rVV10 gives a sheet of In2SiS2Se [P-1] (1 layer) a calculated energy band gap of 2.12 eV. HSE06 hybrid DFT predicts that the point defect Ti_Mo in rhombohedral V-Mo compound V7Mo [R-3m] (substitution level 1/4) (remark: doubtful: it relaxed to a cell whose proportions differ from the given one's by over 8%) has a density of states N(E) averaged over approximately E_F ± 0.4 eV of 1.013 states/eV per atom. r2SCAN meta-GGA predicts that the (100) facet of tetragonal Cr-Ir-Rh compound CrIr2Rh [I-4m2] (7.5 Å thick) has a mean distance to the closest neighbouring atom of 2.593 angstrom, a z_max − z_min of the slab's atomic positions of 5.798 angstrom and a shortest interatomic distance of 2.540 angstrom. In the lab, bulk BaTiO3 (P4mm) shows a band gap of 3.05 eV (ceramic, 298 K). vdW-DF predicts that the (001) surface of BaTiO3 [P21/m] (6.3 Å film) has a calculated energy band gap of 3.90 eV. DFT (PBEsol) predicts that monoclinic calcium magnesium niobium nitride CaMgNbN3 [C2] has an average ε_∞ of 6.866 and a zero-frequency electronic refractive index (directional average) of 2.620. r2SCAN meta-GGA gives the (11-20) facet of hexagonal CaZnPH [P63mc] (7.9 Å thick) an electron affinity (EA) of 2.53 eV. SG4 predicts that the (110) facet of tetragonal Ta-Rh-Al compound TaRh4Al5 [P4/mmm] (6.2 Å thick) has a density of states N(E) averaged over approximately E_F ± 0.2 eV of 0.668 states/eV per atom. r2SCAN+rVV10 gives the (0001) facet of hexagonal Rh-Al compound RhAl3 [P63/mmc] (15.5 Å thick) an E_vac − E_F of 4.05 eV. vdW-DF-cx predicts that the point defect In_Ga in hexagonal Ba-Sr-Ga-Al compound Ba4SrGaAl5 [P-6m2] (substitution level 1/4) (remark: doubtful: it includes the strain energy of another functional's geometry) has a ΔE_sub of -0.29 eV. r2SCAN-L predicts that the point defect Nb_Ta (q = 0) in orthorhombic Ta-Nb-Mo compound TaNb2Mo3 [Pmma] (24-atom supercell) has a density of states N(E) averaged over approximately E_F ± 0.4 eV of 0.757 states/eV per atom. PET-OMat-S (machine-learned potential) gives monoclinic rubidium manganese copper telluride Rb2MnCu2Te4 [C2/m] a volume per atom of 30.6 Å³/atom. HSE06 hybrid DFT predicts that a sheet of Zr3TiS8 has a calculated largest E_g near the Fermi energy of 1.588 eV and a calculated E_LUMO − E_HOMO of 1.588 eV.